Computed values

Compound & Symmetry & System & Method & Remark & Result \\
\hline
AgCrSrTe3 & P21/m, monoclinic & - & HSEsol & - & net moment 0.50 μB per atom \\
Al2Mo3Ti3 & R32, rhombohedral & - & SevenNet-0 (machine-learned potential) & - & lowest optical phonon at the zone centre (negative if imaginary) 109.3 cm⁻¹ \\
AsBBa2Pd6 & R-3m, rhombohedral & P_B, on 1 of 4 sublattice sites & r²SCAN & - & lattice constant a 6.142 Å; lattice constant c 18.28 Å; mean distance from the doped site to its 6 nearest neighbours 2.322 Å; change in volume per atom 1.850 % \\
ordered In0.2Ga0.8P0.2As0.8 & R3m, rhombohedral & - & r²SCAN+D3(BJ)-ATM & - & mean electron mass 0.05 electron masses \\
Br2GeI2Rb2(100) surface & I4/mmm, tetragonal & 13.6 Å thin film & TM & doubtful: it includes the strain energy of another functional's geometry & surface energy 0.20 J/m² \\
C2N3Ta4W & Cm, monoclinic & neutral C_N (site 1 of 3), periodic cell with 30 atoms & r²SCAN+SOC & - & density of states within about 0.4 eV of the Fermi level 0.361 states/eV per atom \\
Mn3SiTa2(10-10) surface & P63/mmc, hexagonal & 12.5 Å thin film & GGA-PBEsol & - & mean distance to the nearest neighbour 2.466 Å; distance between the film's outermost nuclei 11.44 Å; shortest distance between two atoms 2.110 Å \\
Ni2RhSc3Sn3 & P-62m, hexagonal & - & r²SCAN+rVV10 & - & volume 17.9 Å³ per atom \\